First-principles data

compound  symmetry  method  result
C5Hf4Nb  I4/m, #87  DFT (r2SCAN)  compression modulus 260 GPa
Cu3Sn4  R-3m, #166  DFT (r2SCAN)  hyperbolic bandwidth 0.00 eV; average interband contribution to Im(ε) in the 800–2500 nm range 58